When Te2Se in R3m, rhombohedral is calculated with PET-MAD-S 1.6+D3(BJ) (machine-learned potential), the average volume per atom is 30.6 Å^3/atom.